Calculated properties

crystal	system	theory	remark	result
elementary step NH* + O* → OH* + N* on tetragonal WSi<sub>2</sub>(112) with Si termination	-	harmonic transition-state theory on RPBE//rev-vdW-DF2	-	common logarithm of the rate constant of the back reaction in s⁻¹ per site, at 300 °C and unit coverages 6.3
splitting of chemisorbed CH<sub>2</sub>NH<sub>2</sub> into adsorbed CHNH<sub>2</sub> and a hydrogen adatom on Si-terminated TaSi<sub>2</sub>(10-12)	-	harmonic transition-state theory on rev-vdW-DF2	this method missed its lab check on barriers; the surface itself rearranges	common logarithm of the rate constant of the back reaction in s⁻¹ per site, at 300 °C and unit coverages 5.4
CN* → C* + N* on Cu(111)	-	harmonic transition-state theory on rev-vdW-DF2	this method missed its lab check on barriers; the surface itself rearranges; a lower minimum than the products' lies just after the saddle	common logarithm of the rate constant of the back reaction in s⁻¹ per site, at 300 °C and unit coverages 9.2
the reaction SiH2F2* → SiHF2* + H* on Ru(0001)	-	harmonic transition-state theory on RPBE//rev-vdW-DF2	it probably has a faster way to split; no saddle was found on the path; a reactant or product has no intact minimum	common logarithm of the rate constant of the back reaction in s⁻¹ per site, at 300 °C and unit coverages -3.2
conversion of hexafluoroacetylacetonate and NH<sub>3</sub> to hexafluoroacetylacetone (enol) and NH<sub>2</sub> on rhodium (211) (all species adsorbed)	Hhfac: hexafluoroacetylacetone (enol), hfac: hexafluoroacetylacetonate	harmonic transition-state theory on RPBE//rev-vdW-DF2	-	common logarithm of the rate constant of the back reaction in s⁻¹ per site, at 300 °C and unit coverages 0.7
H-elimination step cyclo[C(CC)CHCHCHCHCH]* → cyclo[C(CC)CCHCHCHCH]* + H* on an Mo(111) slab	-	harmonic transition-state theory on RPBE//rev-vdW-DF2	a lower minimum than the products' lies just after the saddle	common logarithm of the rate constant of the back reaction in s⁻¹ per site, at 300 °C and unit coverages 4.3
decomposition SiH<sub>3</sub>I* → SiH<sub>3</sub>* + I* over Si-terminated PtSi(011), indexed with b < a < c	-	harmonic transition-state theory on RPBE//rev-vdW-DF2	-	common logarithm of the rate constant of the back reaction in s⁻¹ per site, at 300 °C and unit coverages -2.6; reactive sticking coefficient at 300 °C (log10) -7.5
CH<sub>3</sub>CH<sub>2</sub>CH<sub>2</sub>CH<sub>3</sub>* → CH<sub>3</sub>CH<sub>2</sub>CH<sub>2</sub>CH<sub>2</sub>* + H* on Ni/Si-terminated NiSi(111)	-	harmonic transition-state theory on RPBE//rev-vdW-DF2	-	common logarithm of the rate constant of the back reaction in s⁻¹ per site, at 300 °C and unit coverages -5.2; reactive sticking coefficient at 300 °C (log10) -17.7
Ti(C<sub>2</sub>H<sub>4</sub>)Cl<sub>3</sub>(a) → TiCl<sub>3</sub>(a) + C<sub>2</sub>H<sub>4</sub>(a) at the Al-terminated Al<sub>3</sub>Ti(110) surface	-	harmonic transition-state theory on r²SCAN+rVV10//rev-vdW-DF2	the same calculation in rev-vdW-DF2 missed its lab check on barriers; may include the slab's own magnetism	common logarithm of the rate constant of the back reaction in s⁻¹ per site, at 300 °C and unit coverages 10.7
H loss from adsorbed Mo(NH<sub>2</sub>)I<sub>3</sub> to give Mo(NH)I<sub>3</sub>* and H* on β-Mo<sub>2</sub>N(001) with Mo/N termination	-	harmonic transition-state theory on r²SCAN+rVV10//rev-vdW-DF2	the same calculation in rev-vdW-DF2 missed its lab check on barriers; the program warned about an electronic state; may include the slab's own magnetism	common logarithm of the rate constant of the back reaction in s⁻¹ per site, at 300 °C and unit coverages 3.1
dissociation of adsorbed SiH into adsorbed H and Si atoms on the Si-terminated (111) surface of C54-TiSi<sub>2</sub>	-	harmonic transition-state theory on rev-vdW-DF2	this method missed its lab check on barriers; the surface itself rearranges	common logarithm of the rate constant of the back reaction in s⁻¹ per site, at 300 °C and unit coverages 9.8
dissociation of adsorbed Ru(PF<sub>3</sub>) into adsorbed Ru and adsorbed PF<sub>3</sub> on the Al-terminated RuAl(100) surface	-	harmonic transition-state theory on RPBE//rev-vdW-DF2	an adsorbate has partly split	common logarithm of the rate constant of the back reaction in s⁻¹ per site, at 300 °C and unit coverages 1.5
the reaction N2* → 2 N* on Si-terminated NbSi2(10-12)	-	harmonic transition-state theory on RPBE//rev-vdW-DF2	the surface itself rearranges	common logarithm of the rate constant of the back reaction in s⁻¹ per site, at 300 °C and unit coverages -8.7
reaction AlH(Me-amd)* → Al(Me-amd)* + H* on Al/Ir-terminated IrAl(110)	Me-amd: N,N'-dimethylacetamidinate	harmonic transition-state theory on r²SCAN+rVV10//rev-vdW-DF2	the same calculation in rev-vdW-DF2 missed its lab check on barriers	common logarithm of the rate constant of the back reaction in s⁻¹ per site, at 300 °C and unit coverages 11.4
O<sub>2</sub>* → 2 O* on Al/Ni-terminated NiAl(110)	-	harmonic transition-state theory on rev-vdW-DF2	this method missed its lab check on barriers; it probably has a faster way to split; no saddle, as the path falls straight to the products; a reactant or product has no intact minimum	common logarithm of the rate constant of the back reaction in s⁻¹ per site, at 300 °C and unit coverages -26.4
reaction Al(iPr-amd)I* → AlI* + iPr-amd* on Al/Co-terminated CoAl(110)	iPr-amd: N,N'-diisopropylacetamidinate	harmonic transition-state theory on optB88-vdW//rev-vdW-DF2	the same calculation in rev-vdW-DF2 missed its lab check on barriers; the program warned about an electronic state; the barrier may be far too high, as the path may not begin at the reactant's lowest pose	common logarithm of the rate constant of the back reaction in s⁻¹ per site, at 300 °C and unit coverages 9.4
cleavage of hydrogen from surface-bound (CH<sub>3</sub>)<sub>3</sub>CN, with CH<sub>3</sub>C(CH<sub>2</sub>)(CH<sub>3</sub>)N and H both staying adsorbed, on tetragonal MoSi<sub>2</sub>(112) terminated by silicon	-	harmonic transition-state theory on RPBE//rev-vdW-DF2	the surface itself rearranges	common logarithm of the rate constant of the back reaction in s⁻¹ per site, at 300 °C and unit coverages -5.8
H-elimination step cyclo[C(CH<sub>3</sub>)(NCH<sub>3</sub>)N(CH<sub>3</sub>)SiH]* → cyclo[C(CH<sub>3</sub>)(NCH<sub>3</sub>)N(CH<sub>3</sub>)Si]* + H* on an Ir(111) slab	-	harmonic transition-state theory on rev-vdW-DF2	this method missed its lab check on barriers	common logarithm of the rate constant of the back reaction in s⁻¹ per site, at 300 °C and unit coverages 3.3
surface reaction Ta(CH<sub>3</sub>)<sub>3</sub>Cl<sub>2</sub>(ads) + AlI<sub>2</sub>(ads) → Ta(CH<sub>3</sub>)<sub>3</sub>Cl(ads) + AlClI<sub>2</sub>(ads) on Al-terminated Al<sub>3</sub>Ta(110)	-	harmonic transition-state theory on r²SCAN+rVV10//rev-vdW-DF2	the same calculation in rev-vdW-DF2 missed its lab check on barriers; only an estimate, as no saddle converged	common logarithm of the rate constant of the back reaction in s⁻¹ per site, at 300 °C and unit coverages -6.4
the reaction NH3* + Br* → NH2* + HBr* on Al-terminated γ-TiAl(110)	-	harmonic transition-state theory on r²SCAN+rVV10//rev-vdW-DF2	the same calculation in rev-vdW-DF2 missed its lab check on barriers; the slab's lower magnetic state isn't used	common logarithm of the rate constant of the back reaction in s⁻¹ per site, at 300 °C and unit coverages 8.2
the reaction HI* → H* + I* on Hf/N-terminated HfN(100)	-	harmonic transition-state theory on r²SCAN+rVV10//rev-vdW-DF2	the same calculation in rev-vdW-DF2 missed its lab check on barriers; the program warned about an electronic state; probably too high; no saddle, as the path falls straight to the products; a reactant or product has no intact minimum	common logarithm of the rate constant of the back reaction in s⁻¹ per site, at 300 °C and unit coverages -10.4
CNH<sub>2</sub>(a) → NH<sub>2</sub>(a) + C(a), CoSi<sub>2</sub>(111), Si termination	-	harmonic transition-state theory on optB88-vdW//rev-vdW-DF2	the same calculation in rev-vdW-DF2 missed its lab check on barriers; the surface itself rearranges	common logarithm of the rate constant of the back reaction in s⁻¹ per site, at 300 °C and unit coverages 3.5
the reaction CO* → C* + O* on Co/Si-terminated CoSi(100)	-	harmonic transition-state theory on rev-vdW-DF2	this method missed its lab check on barriers; the surface itself rearranges	common logarithm of the rate constant of the back reaction in s⁻¹ per site, at 300 °C and unit coverages 2.1